{"formula": "Mg₂BaSb₂", "sg": "C2/c", "xc": "r2SCAN", "minimum nearest-neighbour distance for Mg [Å]": 2.795}